Relaxed structures from a DFT study of Ru substituting for Al at the coincidence interface of RuAl(110) with O-terminated α-quartz SiO2(0001)

They can include metastable forms and reference structures, such as a clean host or a free molecule. Learned potentials proposed many of the starting structures, and made any amorphous part.

A periodic cell (Al65O72Ru67Si30), relaxed in r2SCAN with the first 38 atoms held:
234
Lattice="0 8.4365 0 -14.9137 0 0 -0.4803 -0.4658 24.4985" pbc="T T T"
Si -7.204 1.386 21.048
Si -12.244 1.448 21.085
Si -4.684 5.603 21.059
Si -9.737 5.685 21.062
Si -2.287 1.564 21.209
Si -14.626 5.866 21.15
O -5.94 1.934 21.897
O -3.353 5.96 21.913
O -13.342 0.714 22.037
O -10.944 1.733 22.004
O -10.786 4.905 22.041
O -5.75 5.009 22.131
O -13.321 6.007 22.081
O -8.534 6.11 22.073
O -8.107 0.61 22.187
O -1.005 1.626 22.215
O -3.445 1.168 22.319
O -0.766 5.387 22.341
Al -2.356 5.418 23.339
Al -5.171 1.172 23.378
Al -14.395 1.254 23.397
Ru -10.044 3.383 23.498
Ru -6.549 3.363 23.513
Al -11.093 0.989 23.643
Al -8.234 5.227 23.639
Al -11.251 5.661 23.627
Ru -9.485 7.542 23.556
Ru -12.856 7.611 23.581
Ru -3.693 7.573 23.608
Al -8.305 1.555 23.715
Ru -0.801 3.388 23.709
Al -14.129 5.356 23.68
Ru -6.838 7.683 23.672
Al -2.236 1.227 23.808
Ru -3.743 3.349 23.796
Al -5.337 5.646 23.759
Ru -0.823 7.485 23.801
Ru -12.723 3.238 23.884
Ru -6.241 1.721 1.101
Ru -12.248 1.822 1.052
Ru -3.24 5.915 1.112
Ru -9.245 5.964 1.139
Ru -0.344 6.015 1.145
Ru -9.263 1.732 1.18
Ru -0.245 1.706 1.196
Ru -3.338 1.765 1.184
Al -7.769 3.846 1.163
Al -4.842 3.873 1.243
Ru -12.219 5.932 1.179
Ru -6.303 5.97 1.18
Al -10.742 8.054 1.16
Al -4.757 8.058 1.2
Al -1.739 3.825 1.292
Al -13.819 3.901 1.322
Al -10.638 3.882 1.312
Al -13.65 8.066 1.262
Al -7.781 8.073 1.257
Al -1.861 8.111 1.279
Al -13.692 1.736 3.317
Al -10.758 1.749 3.3
Al -7.731 1.728 3.28
Al -4.81 1.748 3.305
Al -1.793 1.734 3.294
Ru -9.221 3.835 3.338
Ru -3.288 3.843 3.308
Ru -12.235 3.854 3.338
Ru -6.288 3.864 3.286
Al -13.73 5.965 3.319
Al -10.723 5.95 3.315
Al -7.791 5.974 3.309
Al -4.751 5.954 3.272
Al -1.797 5.963 3.313
Ru -12.207 8.061 3.315
Ru -9.266 8.076 3.309
Ru -6.26 8.059 3.317
Ru -3.305 8.072 3.314
Ru -0.291 8.066 3.309
Ru -0.304 3.848 3.374
Ru -12.233 1.711 5.447
Ru -6.266 1.745 5.425
Ru -3.29 1.744 5.398
Ru -0.292 1.746 5.415
Ru -9.237 1.759 5.435
Al -10.782 3.848 5.407
Al -1.82 3.85 5.437
Al -7.714 3.857 5.41
Al -4.775 3.859 5.378
Ru -6.257 5.969 5.393
Ru -3.273 5.971 5.409
Ru -0.314 5.958 5.444
Al -13.754 8.061 5.417
Al -10.702 8.07 5.429
Al -7.783 8.073 5.418
Al -4.765 8.077 5.429
Al -1.777 8.079 5.396
Al -13.682 3.857 5.462
Ru -9.257 5.942 5.459
Ru -12.23 5.984 5.468
Al -10.733 1.734 7.489
Al -7.734 1.72 7.53
Al -13.732 1.773 7.51
Al -4.736 1.751 7.545
Al -1.805 1.761 7.468
Ru -9.237 3.845 7.525
Ru -6.265 3.847 7.548
Ru -0.304 3.841 7.525
Ru -3.335 3.868 7.517
Al -13.765 5.937 7.523
Al -7.733 6.004 7.469
Al -4.752 5.994 7.467
Ru -6.271 8.096 7.51
Ru -3.212 8.081 7.503
Al -10.754 5.963 7.558
Al -1.794 5.968 7.58
Ru -12.273 8.074 7.589
Ru -0.274 8.082 7.612
Ru -12.149 3.847 7.691
Ru -9.314 8.071 7.67
Al -4.707 8.208 9.442
Al -1.835 3.944 9.483
Ru -9.253 1.665 9.64
Al -13.915 3.83 9.637
Ru -7.848 3.951 9.56
Ru -9.182 6.045 9.628
Ru -6.233 5.968 9.587
Ru -0.301 1.688 9.703
Ru -12.233 1.773 9.671
Ru -6.229 1.81 9.731
Al -4.741 3.831 9.678
Ru -12.344 5.847 9.7
Ru -13.603 8.03 9.744
Al -1.806 8.007 9.698
Al -7.546 8.126 9.691
Ru -3.096 1.775 9.782
Ru -10.437 3.849 9.816
Ru -3.403 6.019 9.764
Ru -0.298 5.958 9.797
Ru -11.012 8.052 9.787
Al -7.748 2.468 11.548
Ru -12.3 3.563 11.492
Ru -9.29 7.786 11.468
Ru -13.77 1.232 11.641
Al -4.938 6.677 11.602
Al -4.7 1.528 11.717
Al -2.023 5.624 11.749
Al -10.836 5.837 11.672
Al -7.581 5.799 11.737
Al -1.437 2.537 11.812
Al -10.533 1.787 11.881
Al -13.634 6.33 12.039
O -4.786 -0.113 12.627
O -2.335 3.954 12.642
O -7.529 4.211 12.643
O -14.495 7.811 12.835
O -9.042 2.376 12.917
O -13.582 4.637 12.871
O -10.502 0.36 12.998
O -11.954 6.596 12.984
O -6.378 6.559 12.951
O -15.04 2.433 13.082
O -4.571 2.583 13.105
O -1.882 6.576 13.19
Si -8.443 3.581 13.838
Si -3.509 3.566 13.761
Si -0.868 7.61 13.848
Si -5.804 7.822 13.823
Si -14.122 3.502 13.906
Si -11.267 7.735 13.936
O -6.872 0.484 14.327
O -1.722 0.499 14.296
O -4.236 4.894 14.334
O -9.556 4.565 14.452
O -12.937 2.71 14.732
O -12.379 0.118 14.768
O -2.734 2.85 14.983
O -7.509 2.971 15.002
O -14.991 4.35 14.974
O -10.218 7.037 14.971
O -5.002 7.266 15.104
O -15.15 7.024 15.225
Si -2.117 1.473 15.534
Si -12.36 1.484 15.634
Si -7.104 1.516 15.584
Si -9.656 5.682 15.642
Si -4.491 5.82 15.638
Si -14.686 5.644 15.888
O -10.836 1.759 16.138
O -13.11 5.735 16.228
O -8.169 5.874 16.244
O -5.731 1.661 16.404
O -0.79 1.834 16.368
O -3.103 6.013 16.433
O -8.317 0.999 16.512
O -3.203 0.837 16.557
O -5.635 5.202 16.611
O -10.64 5.162 16.812
O -13.251 1.207 16.949
Si -9.731 1.309 17.25
O -0.602 5.436 17.248
Si -7.066 5.409 17.349
Si -4.559 1.126 17.384
Si -12.106 5.421 17.451
Si -14.731 1.375 17.558
Si -2.154 5.543 17.649
O -10.144 -0.056 18.018
O -5.002 -0.259 18.07
O -7.496 4.032 18.08
O -2.613 4.085 18.134
O -0.362 -0.008 18.188
O -12.614 4.108 18.242
O -9.589 2.508 18.323
O -6.991 6.562 18.476
O -12.077 6.67 18.473
O -4.349 2.212 18.57
O -14.681 2.502 18.714
O -2.225 6.626 18.849
Si -8.587 3.472 19.151
Si -6.022 7.63 19.196
Si -11.1 7.755 19.169
Si -3.557 3.432 19.253
Si -13.643 3.557 19.362
Si -1.237 7.784 19.377
O -6.886 0.398 19.813
O -11.971 0.514 19.799
O -4.548 4.55 19.836
O -9.36 4.717 19.818
O -14.509 4.758 20
O -2.176 0.456 20.065
O -7.925 2.653 20.362
O -10.284 7.042 20.362
O -5.202 6.979 20.407
O -2.632 2.957 20.5
O -15.136 7.237 20.502
O -12.823 2.858 20.552

A periodic cell (Al65O72Ru67Si30), relaxed in r2SCAN with the first 38 atoms held:
234
Lattice="0 8.4365 0 -14.9137 0 0 -0.4803 -0.4658 24.4985" pbc="T T T"
Si -7.204 1.386 21.048
Si -12.244 1.448 21.085
Si -4.684 5.603 21.059
Si -9.737 5.685 21.062
Si -2.287 1.564 21.209
Si -14.626 5.866 21.15
O -5.94 1.934 21.897
O -3.353 5.96 21.913
O -13.342 0.714 22.037
O -10.944 1.733 22.004
O -10.786 4.905 22.041
O -5.75 5.009 22.131
O -13.321 6.007 22.081
O -8.534 6.11 22.073
O -8.107 0.61 22.187
O -1.005 1.626 22.215
O -3.445 1.168 22.319
O -0.766 5.387 22.341
Al -2.356 5.418 23.339
Al -5.171 1.172 23.378
Al -14.395 1.254 23.397
Ru -10.044 3.383 23.498
Ru -6.549 3.363 23.513
Al -11.093 0.989 23.643
Al -8.234 5.227 23.639
Al -11.251 5.661 23.627
Ru -9.485 7.542 23.556
Ru -12.856 7.611 23.581
Ru -3.693 7.573 23.608
Al -8.305 1.555 23.715
Ru -0.801 3.388 23.709
Al -14.129 5.356 23.68
Ru -6.838 7.683 23.672
Al -2.236 1.227 23.808
Ru -3.743 3.349 23.796
Al -5.337 5.646 23.759
Ru -0.823 7.485 23.801
Ru -12.723 3.238 23.884
Ru -6.244 1.717 1.101
Ru -12.248 1.816 1.055
Ru -3.241 5.911 1.109
Ru -9.247 5.958 1.14
Ru -0.343 6.01 1.145
Ru -9.264 1.728 1.182
Ru -0.244 1.703 1.196
Ru -3.338 1.762 1.183
Al -7.771 3.843 1.165
Al -4.847 3.868 1.245
Ru -12.219 5.929 1.182
Ru -6.304 5.966 1.179
Al -10.743 8.051 1.163
Al -4.758 8.055 1.2
Al -1.741 3.82 1.293
Al -13.814 3.896 1.325
Al -10.641 3.876 1.317
Al -13.65 8.062 1.263
Al -7.782 8.068 1.258
Al -1.862 8.106 1.279
Al -13.696 1.728 3.321
Al -10.759 1.739 3.305
Al -7.734 1.718 3.283
Al -4.818 1.742 3.301
Al -1.789 1.728 3.296
Ru -9.224 3.825 3.348
Ru -3.295 3.834 3.305
Ru -6.297 3.857 3.291
Al -10.723 5.942 3.317
Al -4.756 5.946 3.267
Al -13.728 5.957 3.32
Al -7.792 5.966 3.308
Al -1.801 5.956 3.308
Ru -12.21 8.053 3.322
Ru -9.267 8.067 3.312
Ru -6.263 8.051 3.319
Ru -3.306 8.067 3.313
Ru -0.292 8.059 3.311
Ru -12.231 3.843 3.351
Ru -0.302 3.841 3.37
Ru -9.243 1.745 5.439
Ru -6.271 1.736 5.427
Ru -3.298 1.732 5.388
Ru -0.288 1.739 5.432
Al -10.767 3.833 5.444
Al -7.723 3.843 5.436
Al -4.791 3.848 5.381
Al -1.832 3.838 5.418
Ru -0.316 5.938 5.436
Ru -6.263 5.956 5.398
Ru -3.282 5.96 5.398
Al -13.751 8.045 5.415
Al -10.71 8.055 5.431
Al -7.787 8.06 5.419
Al -4.771 8.065 5.425
Al -1.774 8.068 5.395
Ru -12.236 1.705 5.457
Al -13.681 3.843 5.468
Ru -9.253 5.927 5.459
Ru -12.224 5.956 5.47
Al -1.824 1.746 7.444
Al -13.701 1.742 7.542
Al -10.756 1.722 7.486
Al -7.742 1.705 7.529
Al -4.74 1.741 7.532
Ru -0.302 3.836 7.518
Ru -3.341 3.86 7.497
Al -13.753 5.923 7.504
Al -10.735 5.929 7.541
Al -7.729 5.981 7.484
Al -4.758 5.979 7.464
Al -1.807 5.964 7.546
Ru -6.274 8.082 7.508
Ru -3.217 8.07 7.498
Ru -9.213 3.828 7.595
Ru -6.284 3.831 7.585
Ru -12.274 8.039 7.597
Ru -0.269 8.062 7.623
Ru -9.324 8.053 7.656
Ru -12.185 3.824 7.795
Al -1.882 3.953 9.447
Al -4.702 8.192 9.43
Ru -9.31 1.653 9.591
Ru -0.375 1.714 9.623
Ru -12.3 5.848 9.65
Ru -9.161 6.007 9.614
Ru -6.21 5.954 9.594
Ru -12.149 1.728 9.713
Ru -6.206 1.78 9.722
Al -4.745 3.83 9.683
Ru -7.803 3.877 9.692
Ru -13.635 8.039 9.738
Al -1.802 7.989 9.697
Al -7.562 8.091 9.663
Ru -3.109 1.777 9.781
Ru -13.979 3.757 9.812
Ru -0.27 5.896 9.764
Ru -3.385 6.016 9.767
Ru -11.004 8.002 9.787
Ru -10.39 3.86 9.873
Ru -12.314 3.683 11.443
Al -7.832 1.874 11.513
Ru -9.264 7.882 11.478
Al -10.795 5.916 11.643
Al -4.882 6.728 11.607
Al -4.641 1.569 11.72
Al -1.512 2.57 11.72
Al -1.995 5.664 11.73
Al -13.959 1.191 11.758
Al -7.587 5.929 11.751
Al -10.546 1.828 11.909
Al -13.558 6.384 11.964
O -4.655 -0.034 12.662
O -2.263 3.999 12.651
O -7.604 4.552 12.811
O -14.423 8.056 12.796
O -14.934 2.399 12.929
O -8.969 2.425 12.865
O -13.551 4.714 12.889
O -6.293 6.696 12.878
O -11.943 6.665 12.952
O -10.461 0.418 13.055
O -4.544 2.672 13.072
O -1.746 6.667 13.113
Si -3.472 3.624 13.749
Si -14.076 3.507 13.846
Si -8.428 3.652 13.806
Si -0.779 7.702 13.824
Si -5.73 7.908 13.811
Si -11.23 7.752 13.945
O -1.653 0.543 14.336
O -6.824 0.553 14.294
O -4.173 4.97 14.311
O -9.657 4.447 14.516
O -12.942 2.687 14.703
O -12.349 0.106 14.799
O -14.997 4.308 14.912
O -10.205 6.989 14.948
O -2.722 2.883 14.972
O -7.487 3.011 14.965
O -15.017 7.009 15.121
O -4.994 7.31 15.113
Si -12.353 1.487 15.638
Si -2.113 1.517 15.555
Si -7.1 1.568 15.56
Si -9.671 5.627 15.638
Si -4.485 5.859 15.63
Si -14.662 5.609 15.821
O -10.843 1.782 16.152
O -13.095 5.656 16.205
O -8.171 5.832 16.208
O -5.742 1.689 16.413
O -0.81 1.889 16.417
O -3.108 6.05 16.442
O -3.218 0.862 16.538
O -8.321 1.023 16.47
O -5.628 5.21 16.579
O -13.266 1.226 16.939
O -10.627 5.183 16.862
Si -9.72 1.321 17.241
O -0.61 5.454 17.167
Si -7.063 5.408 17.32
Si -4.568 1.146 17.382
Si -12.107 5.421 17.46
Si -14.732 1.392 17.575
Si -2.143 5.554 17.631
O -10.137 -0.045 18.011
O -4.996 -0.241 18.072
O -7.472 4.04 18.084
O -2.596 4.095 18.123
O -0.361 0 18.184
O -9.565 2.514 18.319
O -12.6 4.117 18.274
O -6.988 6.579 18.433
O -12.106 6.702 18.446
O -4.338 2.227 18.566
O -14.667 2.5 18.744
O -2.191 6.616 18.847
Si -8.569 3.48 19.149
Si -3.539 3.442 19.247
Si -6.026 7.632 19.183
Si -11.105 7.762 19.153
Si -13.634 3.562 19.384
Si -1.225 7.788 19.381
O -6.891 0.394 19.813
O -11.968 0.527 19.791
O -4.532 4.554 19.836
O -9.345 4.718 19.822
O -14.517 4.764 19.995
O -2.174 0.451 20.068
O -10.3 7.03 20.345
O -7.914 2.658 20.362
O -5.212 6.97 20.393
O -2.617 2.956 20.492
O -15.123 7.245 20.507
O -12.822 2.869 20.579

A periodic cell (Al65O72Ru67Si30), relaxed in r2SCAN with the first 38 atoms held:
234
Lattice="0 8.4365 0 -14.9137 0 0 -0.4803 -0.4658 24.4985" pbc="T T T"
Si -7.204 1.386 21.048
Si -12.244 1.448 21.085
Si -4.684 5.603 21.059
Si -9.737 5.685 21.062
Si -2.287 1.564 21.209
Si -14.626 5.866 21.15
O -5.94 1.934 21.897
O -3.353 5.96 21.913
O -13.342 0.714 22.037
O -10.944 1.733 22.004
O -10.786 4.905 22.041
O -5.75 5.009 22.131
O -13.321 6.007 22.081
O -8.534 6.11 22.073
O -8.107 0.61 22.187
O -1.005 1.626 22.215
O -3.445 1.168 22.319
O -0.766 5.387 22.341
Al -2.356 5.418 23.339
Al -5.171 1.172 23.378
Al -14.395 1.254 23.397
Ru -10.044 3.383 23.498
Ru -6.549 3.363 23.513
Al -11.093 0.989 23.643
Al -8.234 5.227 23.639
Al -11.251 5.661 23.627
Ru -9.485 7.542 23.556
Ru -12.856 7.611 23.581
Ru -3.693 7.573 23.608
Al -8.305 1.555 23.715
Ru -0.801 3.388 23.709
Al -14.129 5.356 23.68
Ru -6.838 7.683 23.672
Al -2.236 1.227 23.808
Ru -3.743 3.349 23.796
Al -5.337 5.646 23.759
Ru -0.823 7.485 23.801
Ru -12.723 3.238 23.884
Ru -6.242 1.722 1.105
Ru -12.247 1.821 1.052
Ru -3.242 5.916 1.11
Ru -9.244 5.961 1.14
Ru -0.344 6.014 1.146
Ru -9.263 1.733 1.182
Ru -0.245 1.708 1.198
Ru -3.339 1.766 1.184
Al -7.766 3.845 1.162
Al -4.844 3.873 1.248
Ru -12.216 5.932 1.178
Ru -6.304 5.969 1.179
Al -10.734 8.053 1.151
Al -4.763 8.059 1.198
Al -1.743 3.825 1.293
Al -13.818 3.901 1.325
Al -10.637 3.88 1.313
Al -13.651 8.067 1.257
Al -7.781 8.073 1.257
Al -1.864 8.111 1.272
Al -13.696 1.74 3.323
Al -7.737 1.728 3.29
Al -1.79 1.741 3.305
Al -10.753 1.754 3.309
Al -4.813 1.752 3.31
Ru -9.217 3.836 3.341
Ru -3.291 3.846 3.315
Ru -12.231 3.854 3.34
Ru -6.294 3.864 3.292
Al -10.721 5.948 3.317
Al -13.726 5.968 3.317
Al -7.787 5.975 3.312
Al -4.759 5.956 3.27
Al -1.8 5.966 3.313
Ru -12.194 8.066 3.294
Ru -9.265 8.075 3.313
Ru -6.266 8.063 3.318
Ru -3.31 8.076 3.3
Ru -0.296 8.072 3.293
Ru -0.306 3.853 3.376
Al -13.709 8.063 5.348
Ru -6.271 1.747 5.428
Ru -3.294 1.748 5.408
Ru -0.288 1.736 5.448
Al -10.76 3.846 5.417
Al -7.718 3.856 5.431
Al -4.793 3.86 5.388
Al -1.816 3.859 5.438
Ru -6.261 5.97 5.402
Ru -3.285 5.977 5.405
Ru -0.31 5.988 5.442
Al -10.715 8.07 5.426
Al -7.784 8.074 5.425
Al -4.772 8.08 5.412
Al -1.804 8.086 5.362
Ru -12.234 1.724 5.451
Ru -9.245 1.756 5.457
Al -13.69 3.861 5.456
Ru -9.25 5.944 5.464
Ru -12.219 5.968 5.458
Al -10.784 1.725 7.525
Al -7.736 1.715 7.537
Al -4.745 1.755 7.533
Al -1.818 1.803 7.491
Ru -3.36 3.877 7.519
Ru -0.296 3.871 7.534
Al -13.742 5.921 7.506
Al -1.812 5.95 7.549
Al -7.726 6.003 7.485
Al -4.759 5.994 7.473
Ru -6.252 8.096 7.51
Ru -3.175 8.084 7.529
Ru -0.29 8.094 7.543
Al -13.698 1.799 7.551
Ru -9.208 3.841 7.583
Ru -6.293 3.847 7.595
Al -10.743 5.959 7.551
Ru -12.315 8.058 7.563
Ru -12.128 3.846 7.677
Ru -9.339 8.076 7.663
Al -4.681 8.187 9.446
Al -1.884 3.933 9.459
Ru -9.291 1.669 9.61
Al -13.821 3.854 9.582
Ru -9.16 6.024 9.608
Ru -6.215 5.965 9.598
Ru -6.204 1.789 9.723
Ru -0.34 1.815 9.677
Ru -7.84 3.886 9.692
Al -4.764 3.859 9.707
Ru -12.338 5.9 9.67
Ru -13.809 8.034 9.652
Al -7.553 8.098 9.66
Ru -1.596 8.08 9.663
Ru -12.275 1.732 9.838
Ru -3.157 1.769 9.766
Ru -10.413 3.869 9.829
Ru -0.337 5.916 9.84
Ru -3.347 6.039 9.753
Ru -11.036 8.058 9.764
Ru -9.299 7.888 11.444
Al -7.799 1.863 11.523
Ru -12.214 3.582 11.467
Al -10.815 5.896 11.624
Al -4.886 6.703 11.601
Al -4.645 1.558 11.73
Al -1.544 2.551 11.72
Al -7.589 5.935 11.747
Al -14.082 1.096 11.788
Al -2.01 5.639 11.762
Al -13.591 6.245 11.941
Al -10.496 1.822 11.981
O -4.655 -0.055 12.654
O -2.286 3.97 12.668
O -7.638 4.556 12.805
O -14.47 7.998 12.804
O -8.915 2.38 12.901
O -13.547 4.608 12.86
O -11.971 6.628 12.938
O -6.294 6.679 12.889
O -14.953 2.35 12.964
O -10.447 0.37 13.074
O -4.56 2.642 13.1
O -1.806 6.628 13.163
Si -8.405 3.636 13.823
Si -3.488 3.597 13.772
Si -0.816 7.661 13.846
Si -5.721 7.893 13.812
Si -14.092 3.458 13.866
Si -11.247 7.705 13.941
O -6.807 0.543 14.3
O -4.189 4.943 14.33
O -1.676 0.514 14.354
O -9.645 4.392 14.553
O -12.949 2.646 14.712
O -12.356 0.07 14.799
O -14.992 4.297 14.916
O -10.226 6.934 14.939
O -2.73 2.862 14.994
O -7.433 3.016 14.968
O -15.033 6.988 15.142
O -4.977 7.301 15.113
Si -12.351 1.449 15.642
Si -2.111 1.498 15.571
Si -7.078 1.563 15.562
Si -9.672 5.592 15.65
Si -4.481 5.85 15.64
Si -14.66 5.591 15.835
O -10.841 1.753 16.147
O -13.092 5.645 16.211
O -8.172 5.825 16.215
O -5.724 1.675 16.422
O -0.792 1.875 16.409
O -3.098 6.038 16.443
O -8.311 1.031 16.464
O -3.199 0.849 16.577
O -5.625 5.217 16.598
O -10.624 5.163 16.882
O -13.257 1.195 16.951
Si -9.712 1.314 17.238
O -0.604 5.427 17.183
Si -7.064 5.406 17.328
Si -4.56 1.133 17.401
Si -12.105 5.415 17.469
Si -14.725 1.378 17.576
Si -2.14 5.539 17.637
O -10.124 -0.051 18.014
O -4.994 -0.256 18.081
O -7.47 4.036 18.09
O -2.602 4.081 18.123
O -0.367 -0.01 18.184
O -9.565 2.511 18.313
O -12.604 4.113 18.283
O -6.999 6.577 18.442
O -12.102 6.702 18.447
O -4.344 2.216 18.587
O -14.664 2.489 18.744
O -2.19 6.604 18.852
Si -8.572 3.477 19.15
Si -6.031 7.627 19.189
Si -11.1 7.763 19.153
Si -3.544 3.437 19.253
Si -13.64 3.558 19.388
Si -1.229 7.783 19.383
O -6.892 0.396 19.812
O -11.963 0.53 19.789
O -4.533 4.555 19.835
O -9.35 4.716 19.822
O -14.523 4.76 19.998
O -2.176 0.449 20.068
O -10.299 7.031 20.348
O -7.92 2.656 20.365
O -5.219 6.97 20.401
O -2.616 2.958 20.497
O -15.124 7.245 20.508
O -12.827 2.868 20.586

A periodic cell (Al65O72Ru67Si30), relaxed in r2SCAN with the first 38 atoms held:
234
Lattice="0 8.4365 0 -14.9137 0 0 -0.4803 -0.4658 24.4985" pbc="T T T"
Si -7.204 1.386 21.048
Si -12.244 1.448 21.085
Si -4.684 5.603 21.059
Si -9.737 5.685 21.062
Si -2.287 1.564 21.209
Si -14.626 5.866 21.15
O -5.94 1.934 21.897
O -3.353 5.96 21.913
O -13.342 0.714 22.037
O -10.944 1.733 22.004
O -10.786 4.905 22.041
O -5.75 5.009 22.131
O -13.321 6.007 22.081
O -8.534 6.11 22.073
O -8.107 0.61 22.187
O -1.005 1.626 22.215
O -3.445 1.168 22.319
O -0.766 5.387 22.341
Al -2.356 5.418 23.339
Al -5.171 1.172 23.378
Al -14.395 1.254 23.397
Ru -10.044 3.383 23.498
Ru -6.549 3.363 23.513
Al -11.093 0.989 23.643
Al -8.234 5.227 23.639
Al -11.251 5.661 23.627
Ru -9.485 7.542 23.556
Ru -12.856 7.611 23.581
Ru -3.693 7.573 23.608
Al -8.305 1.555 23.715
Ru -0.801 3.388 23.709
Al -14.129 5.356 23.68
Ru -6.838 7.683 23.672
Al -2.236 1.227 23.808
Ru -3.743 3.349 23.796
Al -5.337 5.646 23.759
Ru -0.823 7.485 23.801
Ru -12.723 3.238 23.884
Ru -6.245 1.721 1.102
Ru -12.248 1.821 1.052
Ru -3.244 5.914 1.107
Ru -9.246 5.962 1.138
Ru -0.344 6.014 1.142
Ru -9.265 1.732 1.182
Ru -0.246 1.705 1.195
Ru -3.34 1.766 1.182
Al -7.771 3.845 1.161
Al -4.848 3.872 1.243
Ru -12.219 5.931 1.176
Ru -6.305 5.97 1.175
Al -10.742 8.054 1.157
Al -4.76 8.059 1.197
Al -1.741 3.823 1.29
Al -13.818 3.898 1.322
Al -10.638 3.88 1.312
Al -13.65 8.066 1.257
Al -7.784 8.073 1.256
Al -1.865 8.109 1.274
Al -13.694 1.736 3.317
Al -10.759 1.747 3.31
Al -7.742 1.724 3.288
Al -4.819 1.749 3.303
Al -1.793 1.734 3.295
Ru -12.231 3.846 3.338
Ru -9.222 3.832 3.344
Ru -3.296 3.84 3.302
Ru -6.3 3.861 3.288
Al -10.724 5.947 3.308
Al -13.728 5.961 3.304
Al -7.789 5.974 3.297
Al -4.761 5.952 3.261
Al -1.808 5.962 3.297
Ru -12.209 8.062 3.307
Ru -9.271 8.075 3.308
Ru -6.265 8.06 3.314
Ru -3.31 8.073 3.308
Ru -0.295 8.067 3.3
Ru -0.307 3.845 3.368
Ru -6.276 1.746 5.422
Ru -3.297 1.742 5.391
Ru -0.29 1.739 5.424
Al -10.773 3.839 5.427
Al -1.833 3.846 5.421
Al -7.725 3.85 5.433
Al -4.794 3.856 5.378
Ru -9.243 5.936 5.44
Ru -12.229 5.967 5.437
Ru -6.268 5.966 5.391
Ru -3.293 5.969 5.387
Ru -0.32 5.95 5.403
Al -13.756 8.052 5.405
Al -10.713 8.063 5.424
Al -7.791 8.076 5.413
Al -4.776 8.077 5.418
Al -1.778 8.075 5.389
Ru -12.243 1.698 5.461
Ru -9.256 1.758 5.459
Al -13.681 3.844 5.454
Al -10.801 1.723 7.537
Al -7.744 1.721 7.532
Al -4.754 1.753 7.528
Al -1.806 1.75 7.456
Ru -3.359 3.867 7.499
Ru -0.321 3.854 7.498
Al -13.779 5.919 7.458
Al -10.712 5.949 7.482
Al -7.735 5.994 7.48
Al -4.762 5.99 7.459
Al -1.82 5.97 7.504
Ru -6.279 8.094 7.5
Ru -3.229 8.082 7.485
Al -13.734 1.762 7.564
Ru -9.215 3.836 7.603
Ru -6.289 3.848 7.583
Ru -12.287 8.025 7.581
Ru -9.322 8.077 7.643
Ru -0.258 8.053 7.606
Ru -12.155 3.85 7.679
Al -1.866 3.964 9.436
Al -4.713 8.204 9.421
Ru -12.334 5.862 9.541
Ru -9.312 1.676 9.606
Al -13.958 3.812 9.6
Ru -9.189 6.041 9.608
Ru -6.214 5.972 9.59
Al -1.816 8.029 9.65
Ru -0.414 1.731 9.675
Ru -6.228 1.803 9.717
Al -4.751 3.85 9.684
Ru -7.808 3.911 9.697
Al -7.559 8.102 9.651
Ru -3.155 1.792 9.752
Ru -3.368 6.026 9.761
Ru -0.295 5.975 9.751
Ru -13.618 8.05 9.755
Ru -11.019 8.089 9.761
Ru -12.302 1.813 9.864
Ru -10.394 3.868 9.856
Ru -12.318 3.81 11.427
Ru -9.275 7.958 11.446
Al -7.825 1.909 11.524
Al -10.842 5.975 11.599
Ru -13.61 6.141 11.635
Al -4.886 6.741 11.6
Al -4.67 1.58 11.714
Al -1.488 2.601 11.737
Al -7.597 5.979 11.739
Al -14.128 1.1 11.801
Al -2.004 5.664 11.753
Al -10.544 1.9 11.967
O -4.655 -0.027 12.648
O -2.273 3.999 12.656
O -7.626 4.588 12.784
O -14.55 8.152 12.847
O -8.953 2.454 12.883
O -6.291 6.709 12.879
O -14.945 2.409 12.96
O -11.72 6.564 13.032
O -10.464 0.456 13.067
O -4.531 2.662 13.079
O -13.301 4.499 13.054
O -1.815 6.66 13.139
Si -3.472 3.619 13.768
Si -8.407 3.688 13.815
Si -0.84 7.696 13.848
Si -5.716 7.915 13.813
Si -14.065 3.413 13.956
Si -11.133 7.725 13.975
O -6.802 0.566 14.298
O -4.184 4.96 14.322
O -1.748 0.517 14.373
O -9.623 4.473 14.546
O -13.005 2.519 14.798
O -12.293 -0.014 14.859
O -7.439 3.036 14.947
O -14.996 4.307 14.927
O -2.718 2.892 14.997
O -10.04 7.065 14.994
O -15.069 7.005 15.145
O -4.979 7.311 15.111
Si -2.117 1.519 15.584
Si -7.08 1.589 15.557
Si -4.466 5.864 15.639
Si -12.35 1.352 15.708
Si -9.621 5.656 15.663
Si -14.665 5.616 15.83
O -10.853 1.734 16.196
O -13.099 5.667 16.214
O -8.121 5.805 16.247
O -5.726 1.703 16.42
O -0.769 1.865 16.395
O -3.078 6.056 16.433
O -8.304 1.052 16.465
O -3.2 0.898 16.61
O -5.584 5.217 16.619
O -10.617 5.221 16.859
O -13.256 1.087 17.013
O -0.6 5.437 17.189
Si -9.697 1.314 17.259
Si -4.575 1.157 17.411
Si -7.022 5.391 17.358
Si -12.1 5.436 17.457
Si -14.732 1.358 17.586
Si -2.137 5.537 17.634
O -10.085 -0.05 18.049
O -5.003 -0.242 18.077
O -7.428 4.02 18.118
O -2.614 4.076 18.105
O -0.418 -0.006 18.197
O -9.55 2.523 18.32
O -12.585 4.128 18.277
O -12.096 6.715 18.447
O -6.974 6.559 18.473
O -4.374 2.226 18.61
O -14.651 2.497 18.727
O -2.207 6.581 18.869
Si -8.557 3.481 19.16
Si -6.021 7.633 19.198
Si -11.092 7.766 19.161
Si -3.544 3.441 19.25
Si -13.627 3.564 19.375
Si -1.257 7.769 19.397
O -6.892 0.399 19.812
O -11.958 0.531 19.792
O -4.527 4.563 19.835
O -9.337 4.726 19.819
O -14.512 4.762 19.997
O -2.205 0.431 20.087
O -7.927 2.659 20.385
O -10.307 7.032 20.364
O -5.204 6.983 20.413
O -2.607 2.957 20.487
O -15.135 7.243 20.514
O -12.824 2.868 20.578
